Calculated properties

1. hexagonal delafossite CuScO2, oxygen 1s core state, reference: IrO2, in space group 136: r2SCAN meta-GGA binding energy relative to the valence band maximum 529.65 eV, BE shift -0.35 eV, initial-state shift -1.76 eV, final-state contribution to the core-level shift 1.40 eV
2. AgCd2GaTe4 (I-42m), conduction-band electrons: HSE06 + spin-orbit coupling thermopower at 600 K for a doping level of 1e+18 cm⁻³ -294 μV/K, thermopower at 600 K for a doping level of 1e+19 cm⁻³ -126 μV/K, thermopower at 600 K for a doping level of 1e+20 cm⁻³ -51 μV/K
3. Tb3NS3 (Pnma): r2SCAN meta-GGA vibrational free energy at 50 K 40 meV per atom, vibrational free energy at 100 K 36 meV per atom, vibrational free energy at 200 K 20 meV per atom, vibrational free energy at 298 K -7 meV per atom, vibrational free energy at 600 K -130 meV per atom, vibrational free energy at 1000 K -351 meV per atom
4. BiInSe3 (Cmc2_1), conduction-band electrons: HSE06 + spin-orbit coupling thermopower at 600 K for a doping level of 1e+18 cm⁻³ -452 μV/K, thermopower at 600 K for a doping level of 1e+19 cm⁻³ -265 μV/K, thermopower at 600 K for a doping level of 1e+20 cm⁻³ -139 μV/K, thermopower at 600 K for a doping level of 1e+21 cm⁻³ -72 μV/K